- KTi18Ga6C9O6 [P-31m, no. 162]: r²SCAN total magnetic moment per atom 0.0 μ_B/atom
- germania (GeO2) [C2/c, no. 15]: HSE06 total magnetic moment per atom 0.0 μ_B/atom
- NbNi2 [Immm, no. 71]: r²SCAN total magnetic moment per atom 0.0 μ_B/atom
- indium(III) oxide (In2O3) [C2/m, no. 12]: r²SCAN total magnetic moment per atom 0.0 μ_B/atom
- Lu3BiS6 [P21/m, no. 11]: r2SCAN+rVV10 total magnetic moment per atom 0.0 μ_B/atom
- CsScIr5Ge2 [P4/mmm, no. 123]: r²SCAN total magnetic moment per atom 0.0 μ_B/atom
- Fe3PdB2 [P-1, no. 2]: r²SCAN total magnetic moment per atom 1.2 μ_B/atom
- BaNbReO7 [P21]: r²SCAN total magnetic moment per atom 0.0 μ_B/atom
- K2Zn3H8 [P21/c, no. 14]: r²SCAN total magnetic moment per atom 0.0 μ_B/atom
- Mn4NiBi4 [P4/mcc]: r²SCAN total magnetic moment per atom 0.0 μ_B/atom
- Zr2CO [P4/mmm, no. 123]: r²SCAN total magnetic moment per atom 0.0 μ_B/atom
- TiCoGe [Pnma, no. 62]: r²SCAN total magnetic moment per atom 0.3 μ_B/atom
- Pt2Se3S [P-3m1, no. 164]: r2SCAN+rVV10 total magnetic moment per atom 0.0 μ_B/atom
- LiZrIrSi [F-43m, no. 216]: PBEsol total magnetic moment per atom 0.0 μ_B/atom
- BaLu2Hf4S12 [P-3]: r2SCAN+rVV10 total magnetic moment per atom 0.0 μ_B/atom
- CaSn [Cmcm, no. 63]: PBEsol total magnetic moment per atom 0.0 μ_B/atom